Computed values

r2SCAN run on CaRhP in P63/mmc, on the lattice of CaAuP finished: avg. NN distance r_NN = 2.695 Å, mean distance d_avg of the 3 nearest atoms from the Rh site = 2.461 Å
r2SCAN+D3(BJ) run on HfVSe₂Te₂ in P2/m, on the lattice of HfZrSe2Te2 finished: avg. NN distance r_NN = 2.682 Å, mean distance d_avg of the 6 nearest atoms from the V site = 2.722 Å
r2SCAN run on Ta₂Rh in I4/mcm, on the lattice of Ta2Co finished: avg. NN distance r_NN = 2.570 Å, mean distance d_avg of the 10 nearest atoms from the Rh site = 2.587 Å
r2SCAN run on Sc₂ZnSnO₆ in R3, +2% uniaxial strain along [0001], other dimensions held finished: avg. NN distance r_NN = 2.040 Å, shortest bond length from Sn to its first coordination sphere = 2.036 Å, maximum distance from Sn to its first-shell neighbors = 2.144 Å